{"compound": "Pt in the symmetric tilt Σ3(111)/[1-10] GB of fcc Cu", "system": "one solute atom per 0.66 nm²", "method": "r2SCAN", "remark": "not checked against measurements", "ΔE_seg,FS from substitutional bulk Cu, minimum-energy site on either fracture surface, negative if bound [eV]": -0.16}